DFT results

Q: What does LDA give for a two-dimensional (2D) nanosheet of alpha-AgF$_{2}$ (2L)?
A: The work function is 7.33 eV.

Q: What does GGA-PBE give for monoclinic MgCu$_{2}$TiO$_{4}$(010) surface in C2/m, no. 12 (slab thickness = 4.6 Å)?
A: The electron affinity is 4.26 eV.

Task: estimate the GGA-PBEsol result for Mg2Zn3Te5 in Cm.
Answer: lattice constant a 7.573 Å, lattice constant b 4.372 Å and lattice constant c 18.28 Å

Task: estimate the r²SCAN result for a substitutional oxygen impurity at the nitrogen site (O$_\text{N}$) in anti-NiAs-type NbN (site fraction 1/18).
Answer: density of states within about 0.4 eV of the Fermi level 0.149 states/eV per atom

Q: What does GGA-PBEsol give for trigonal CaMg$_{2}$Sb$_{2}$(0001) surface in P$\bar{3}$m1, no. 164 (slab thickness = 14.9 Å)?
A: The surface energy is 0.59 J/m².

Task: estimate the GGA-PBEsol result for trigonal Mg$_{3}$ZnSi$_{2}$O$_{8}$ in P$\bar{3}$m1, no. 164.
Answer: elastic constant C44 71.06 GPa, Poisson's ratio (Hill average) 0.319, longitudinal speed of sound in a polycrystal 7.374 km/s, transverse speed of sound in a polycrystal 3.805 km/s and elastic Debye temperature 580.1 K

Q: What does PET-OMat-S (machine-learned potential) give for orthorhombic CoNiB$_{2}$ in Amm2, no. 38?
A: The volume is 7.9 Å³ per atom.

Task: estimate the GGA-PBE result for WMo3Se8 in P-6m2.
Answer: calculated widest gap near the Fermi level 0.760 eV and calculated gap between filled and empty levels 0.760 eV

Task: estimate the r²SCAN+rVV10 result for rhombohedral Cs$_{2}$TiCl$_{3}$Br$_{3}$(11$\bar{2}$0) surface in R3m, no. 160 (slab thickness = 14.8 Å).
Answer: electron affinity 4.84 eV

Q: What does GGA-PBEsol give for orthorhombic V$_{3}$GeN in Cmcm, no. 63?
A: The energy of formation is -0.85 eV per atom.

Q: What does revPBE+D3 give for a two-dimensional (2D) nanosheet of orthorhombic Sn$_{2}$S$_{3}$Se in Pmn2$_{1}$, no. 31 (2L) (remark: doubtful)?
A: The ionization potential is 6.05 eV.

Task: estimate the GGA-PBEsol result for a (110)-oriented film of MnRh (roughly 8 Å in thickness, outermost Mn sites occupied by Ti).
Answer: density of states within about 0.2 eV of the Fermi level 0.738 states/eV per atom, spin polarisation near the Fermi level 24.55 % and largest spin moment on one atom 3.469 μB

Q: What does GGA-PBEsol give for costibite CoSbS(100) surface in Pmn2$_{1}$, no. 31 (slab thickness = 5.4 Å)?
A: The surface energy is 1.29 J/m².

Task: estimate the PBE+D3(BJ) result for a two-dimensional (2D) nanosheet of monoclinic Pb$_{3}$SnI$_{8}$ in P2/m, no. 10 (1-layer slab).
Answer: electron affinity 3.76 eV

Task: estimate the GGA-PBEsol result for orthorhombic Ta$_{2}$WMo in Immm, no. 71.
Answer: energy of formation -0.09 eV per atom

Q: What does GGA-PBE give for a neutral vacant aluminum site (Va$_\text{Al}$) (site 2 of 2) in trigonal Ga$_{4}$Al$_{2}$N$_{5}$P in P3m1, no. 156 (36-atom supercell)?
A: The density of states within about 0.4 eV of the Fermi level is 0.150 states/eV per atom.

Q: What does LDA give for hexagonal Ag$_{3}$Ge(11$\bar{2}$0) surface in P$\bar{6}$m2, no. 187 (slab thickness = 4.3 Å)?
A: The work function is 4.89 eV.

Task: estimate the GGA-PBEsol result for Al substituting for Zn (site 1 of 5) in Cd5Zn5S2Te8 in P1 (1 in 10).
Answer: lattice constant a 4.349 Å, lattice constant b 7.576 Å, lattice constant c 17.97 Å, mean distance from the doped site to its 4 nearest neighbours 2.677 Å and change in volume per atom 1.045 %

Q: What does LDA give for orthorhombic SnSi$_{2}$C$_{3}$(100) surface in Imm2, no. 44 (slab thickness = 4.9 Å)?
A: The work function is 5.01 eV.

Q: What does GGA-PBEsol give for a two-dimensional (2D) nanosheet of CrNbS$_{4}$?
A: The mean distance to the nearest neighbour is 2.360 Å, the height between the outermost atoms is 3.024 Å, the lattice constant a is 3.301 Å, the lattice constant b is 5.565 Å and the mean distance from S to its 3 nearest neighbours is 2.394 Å.

Task: estimate the GGA-PBEsol result for a neutral O interstitial in Al3InSb4 in P-43m (32-atom cell, from the pure elements).
Answer: defect formation energy -2.10 eV

Task: estimate the PET-OMat-S (machine-learned potential) result for hexagonal ReFe$_{3}$ in P6$_{3}$/mmc, no. 194.
Answer: energy of formation -0.02 eV per atom

Task: estimate the PW91 result for orthorhombic Hf$_{3}$Ni$_{2}$Si$_{3}$ in Cmcm, no. 63.
Answer: density of states within about 0.4 eV of the Fermi level 0.482 states/eV per atom

Task: estimate the LDA result for tetragonal Ni$_{2}$MnFe(110) surface in P4/mmm, no. 123 (slab thickness = 5.6 Å).
Answer: density of states within about 0.2 eV of the Fermi level 0.954 states/eV per atom, spin polarisation near the Fermi level -45.95 % and largest spin moment on one atom 4.005 μB

Task: estimate the GGA-PBE result for monoclinic VMoNi$_{4}$ in C2/m, no. 12.
Answer: lattice constant a 4.452 Å, lattice constant b 7.658 Å, lattice constant c 4.450 Å, density 8.861 g/cm³, mean distance to the nearest neighbour 2.538 Å and β of the conventional cell 109.5 °

Q: What does r²SCAN give for a substitutional lead impurity at the antimony site (Pb$_\text{Sb}$) in a sheet of BiSbTe$_{3}$ (in-plane strain ε$_{xx}$ = ε$_{yy}$ = +3%, 25% Pb) (remark: doubtful: the moment doesn't fit the electron count, so bands are partly filled on this k-mesh)?
A: The net spin moment of the cell is 0.778 μB and the largest spin moment on one atom is 0.080 μB.

Q: What does GGA-PBEsol give for orthorhombic Sn$_{2}$SiGe$_{3}$(100) surface in Imm2, no. 44 (6.3 Å film with H-terminated surfaces)?
A: The distance between the film's outermost nuclei other than H is 4.221 Å and the shortest distance between two atoms other than H is 2.388 Å.

Q: What does LDA give for a neutral vacant oxygen site (Va$_\text{O}$) in cuprite-type Ag$_{2}$O (48-atom supercell)?
A: The mean outward shift of the defect site's first shell of neighbours is -0.348 Å and the largest shift of a host atom is 0.348 Å.

Q: What does RPBE give for fcc La?
A: The density of states within about 0.2 eV of the Fermi level is 1.588 states/eV per atom and the mean Fermi velocity is 4.978 10⁵ m/s.

Task: estimate the HSE06 result for tetragonal InGaN$_{2}$ in P$\bar{4}$m2, no. 115 (remark: doubtful: it includes the strain energy of another functional's geometry).
Answer: energy of mixing from InN and GaN in the F-43m structure 52.24 meV/atom

Task: estimate the GGA-PBEsol result for rhombohedral GaAlO$_{3}$ in R3, no. 146.
Answer: lattice constant a 4.911 Å and lattice constant c 13.82 Å

Q: What does PBE0@PBE give for chalcopyrite AgGaS$_{2}$(110) surface in I$\bar{4}$2d, no. 122 (slab thickness = 14.0 Å)?
A: The calculated band gap is 3.42 eV.
Experimentally, bulk AgGaS2 (chalcopyrite, I-42d) has a band gap of 2.7 eV (298 K).